DFT results

Compound	Space group	System	Method	Specific surface energy [J/m^2]
Zn2NiCo(110) surface	Fm-3m	6.0 Å film	DFT (PBEsol)	2.01